Computed values

According to HSE06, the (110) surface of MnCoGa (I4mm) (4.2 Å film) has a total magnetic moment per atom of 1.8 Bohr magnetons per atom.
At the r2SCAN+rVV10 level, TaFeB₄(112̄0) surface (P6/mmm) (7.7-Å-thick slab) shows a total magnetic moment per atom of 0.3 Bohr magnetons per atom.
According to vdW-DF-C09, an ultrathin sheet of ScGeSe₃ (Cmc2₁) (layer number N = 1) has a N(E) within ~0.2 eV of E_F of 0.288 states/eV per atom.
At the r²SCAN level, Y₈ZnAl₂(0 1 0) surface (C2/m) (7.6-Å-thick slab) shows a surface energy of 1.1 J/m2.
According to r²SCAN, a neutral missing Zn atom (6-fold site) in SrZn₂In (R3m) (relative to the pure elements, supercell of 32 atoms) has a formation energy of 0.9 eV.
According to r2SCAN+rVV10, Cd substituting for Ga in ScZnGaO4 (Imma) (1 in 4) has a net magnetic moment of the simulation cell (spin only) of 1 μ_B and a largest local magnetic moment (spin contribution) of 0.161 μ_B.
At the r²SCAN level, the (010) surface of RuCo2Ni2Al5 (Amm2) (8.0 Å film) shows a total magnetic moment per atom of 0.2 Bohr magnetons per atom.
At the HSE06 level, Sb substituting for Zr (site 1 of 4) in Zr5Te6 (P-3m1) (1 in 15) shows a N(E) within ~0.4 eV of E_F of 0.462 states/eV per atom.